First-principles data

HSE06 hybrid DFT gives an As vacancy near the interface of Al2O3 on In0.5Ga0.5As(110) (9.1 Å into the In0.5Ga0.5As from interface 2, the lower (110) face of In0.5Ga0.5As against Al2O3, at a site bonded to 2 Ga + 2 In) (remark: one site in one model; shallow levels aren't counted) a q (E_VBM ≤ EF ≤ E_CBM, In0.5Ga0.5As) of 1 e.
r2SCAN meta-GGA gives a single arsenic vacancy near the interface of fully strained In0.5Al0.5As on (001)-oriented In0.5Ga0.5As (0.7 Å into the In0.5Ga0.5As from interface 1, at a site bonded to 1 Al + 1 Ga + 2 In) (remark: one site in one model; shallow levels aren't counted) a q (E_VBM ≤ EF ≤ E_CBM, In0.5Ga0.5As) of 1 e.